Computed values

Mn2P2O7 (space group P21/c)
functional: r2SCAN+U
rms displacement at 298 K (Mn, a): 0.096 Å
rms displacement at 298 K (Mn, b): 0.081 Å
rms displacement at 298 K (Mn, c): 0.083 Å
rms displacement at 298 K (P, a): 0.069 Å
rms displacement at 298 K (P, b): 0.070 Å
rms displacement at 298 K (P, c): 0.074 Å

AlCrRhO6 (space group P42nm, no. 102)
functional: DFT-r2SCAN
rms displacement at 298 K (Al, c): 0.054 Å
rms displacement at 298 K (Al, perpendicular to c): 0.061 Å
rms displacement at 298 K (Cr, c): 0.051 Å
rms displacement at 298 K (Cr, perpendicular to c): 0.062 Å
rms displacement at 298 K (Rh, c): 0.045 Å
rms displacement at 298 K (Rh, perpendicular to c): 0.049 Å

K2Al2Sb2O7 (space group P-3m1, no. 164)
functional: DFT-r2SCAN
rms displacement at 298 K (O, c): 0.129 Å
rms displacement at 298 K (O, perpendicular to c): 0.131 Å

MgNiSi2O6 (space group C2/c, no. 15)
functional: r2SCAN+U
rms displacement at 298 K (Si, a): 0.057 Å
rms displacement at 298 K (Si, b): 0.060 Å
rms displacement at 298 K (Si, c): 0.057 Å
rms displacement at 298 K (O, a): 0.071 Å
rms displacement at 298 K (O, b): 0.073 Å
rms displacement at 298 K (O, c): 0.069 Å

NaZnPO4 (space group P21/c, no. 14)
functional: DFT-r2SCAN
rms displacement at 298 K (P, a): 0.092 Å
rms displacement at 298 K (P, b): 0.092 Å
rms displacement at 298 K (P, c): 0.086 Å
rms displacement at 298 K (O, a): 0.132 Å
rms displacement at 298 K (O, b): 0.129 Å
rms displacement at 298 K (O, c): 0.117 Å

NaSr2IO6 (space group P21/c, no. 14)
functional: DFT-r2SCAN
rms displacement at 298 K (I, a): 0.062 Å
rms displacement at 298 K (I, b): 0.064 Å
rms displacement at 298 K (I, c): 0.061 Å
rms displacement at 298 K (O, a): 0.099 Å
rms displacement at 298 K (O, b): 0.103 Å
rms displacement at 298 K (O, c): 0.100 Å

Ti7O13 (space group P-1)
functional: r2SCAN+U
rms displacement at 298 K (Ti, a): 0.066 Å
rms displacement at 298 K (Ti, b): 0.068 Å
rms displacement at 298 K (Ti, c): 0.066 Å
rms displacement at 298 K (O, a): 0.073 Å
rms displacement at 298 K (O, b): 0.074 Å
rms displacement at 298 K (O, c): 0.073 Å

Zr6C3N2 (space group C2/m, no. 12)
functional: DFT-r2SCAN
rms displacement at 298 K (N, a): 0.065 Å
rms displacement at 298 K (N, b): 0.065 Å
rms displacement at 298 K (N, c): 0.060 Å

olivine-type Mn2SiS4
functional: DFT-r2SCAN
rms displacement at 298 K (Mn, a): 0.113 Å
rms displacement at 298 K (Mn, b): 0.112 Å
rms displacement at 298 K (Mn, c): 0.109 Å
rms displacement at 298 K (Si, a): 0.089 Å
rms displacement at 298 K (Si, b): 0.090 Å
rms displacement at 298 K (Si, c): 0.077 Å

SrGeV2O8 (space group C2/c, no. 15)
functional: DFT-r2SCAN
rms displacement at 298 K (Sr, a): 0.091 Å
rms displacement at 298 K (Sr, b): 0.096 Å
rms displacement at 298 K (Sr, c): 0.114 Å
rms displacement at 298 K (Ge, a): 0.074 Å
rms displacement at 298 K (Ge, b): 0.063 Å
rms displacement at 298 K (Ge, c): 0.073 Å

RbHf2(PO4)3 (space group R-3c, no. 167)
functional: DFT-r2SCAN
rms displacement at 298 K (Rb, c): 0.084 Å
rms displacement at 298 K (Rb, perpendicular to c): 0.214 Å
rms displacement at 298 K (Hf, c): 0.058 Å
rms displacement at 298 K (Hf, perpendicular to c): 0.065 Å
rms displacement at 298 K (P, c): 0.068 Å
rms displacement at 298 K (P, perpendicular to c): 0.071 Å

LaB2O4F (space group Pbca, no. 61)
functional: DFT-r2SCAN
rms displacement at 298 K (O, a): 0.149 Å
rms displacement at 298 K (O, b): 0.088 Å
rms displacement at 298 K (O, c): 0.086 Å
rms displacement at 298 K (F, a): 0.093 Å
rms displacement at 298 K (F, b): 0.121 Å
rms displacement at 298 K (F, c): 0.130 Å

TiCoP (space group Pnma, no. 62)
functional: DFT-r2SCAN
rms displacement at 298 K (Ti, a): 0.056 Å
rms displacement at 298 K (Ti, b): 0.061 Å
rms displacement at 298 K (Ti, c): 0.055 Å
rms displacement at 298 K (Co, a): 0.056 Å
rms displacement at 298 K (Co, b): 0.056 Å
rms displacement at 298 K (Co, c): 0.057 Å

MgVO3 (space group Cmcm, no. 63)
functional: r2SCAN+U
rms displacement at 298 K (O, a): 0.104 Å
rms displacement at 298 K (O, b): 0.101 Å
rms displacement at 298 K (O, c): 0.104 Å

hexagonal K2SiF6 (space group P63mc)
functional: DFT-r2SCAN
rms displacement at 298 K (K, c): 0.144 Å
rms displacement at 298 K (K, perpendicular to c): 0.131 Å
rms displacement at 298 K (Si, c): 0.112 Å
rms displacement at 298 K (Si, perpendicular to c): 0.106 Å
rms displacement at 298 K (F, c): 0.146 Å
rms displacement at 298 K (F, perpendicular to c): 0.139 Å

Na3TiCl6 (space group P21/c)
functional: r2SCAN+U
rms displacement at 298 K (Na, a): 0.184 Å
rms displacement at 298 K (Na, b): 0.161 Å
rms displacement at 298 K (Na, c): 0.213 Å
rms displacement at 298 K (Ti, a): 0.120 Å
rms displacement at 298 K (Ti, b): 0.112 Å
rms displacement at 298 K (Ti, c): 0.120 Å